GGA-PBEsol run on CaIrMnSi2 (No. 119) finished: atomic volume = 16 A^3/atom
HSE run on LaPdAs (No. 216) finished: atomic volume = 24 A^3/atom
rev-vdW-DF2 run on SnPtS4 (No. 164), +4.5% uniaxial strain along [1-100], other dimensions held finished: theoretical minimum direct energy gap = 1.159 eV
GGA-PBEsol run on ordered Ga1.5Al0.5PN (No. 35) (remark: without LO-TO splitting) finished: highest optical phonon frequency at Γ = 550 1/cm